First-principles data

Formula & Space group & Case & Theory & Remark & Result \\
\hline
RhPdCaGe$_{2}$ & I$\bar{4}$m2 & neutral missing Ge atom, 25-atom cell, from the pure elements & PBEsol & - & ΔE$_{f}$ 2.2 eV \\
antiperovskite Sr3SnO & Pm-3m & Ag substituting for Sr, 1 in 24 & r²SCAN & doubtful & energy of substitution 1.8 eV \\